{"formula": "Sr7Mn4O15", "sg": "P21/c", "xc": "r2SCAN+U", "ratio of bulk to shear moduli (K/G)": 1.76, "longitudinal wave velocity [km s⁻¹]": 6.28, "transverse elastic wave velocity v_t [km s⁻¹]": 3.57, "mean acoustic wave velocity [km s⁻¹]": 3.97, "Debye temperature [K]": 501, "κ_L,min [W/mK]": 1.3}
{"formula": "BaPtZnSn2", "sg": "P4/nmm", "xc": "DFT (r2SCAN)", "interband ε_2 at 3 eV": 12, "interband ε_2 at 5 eV": 6.9}